Computed values

Calculations on ordered AlSb0.5As0.5 (space group Cmmm) with DFT (LDA) yield a volume of 26.8 Å³ per atom.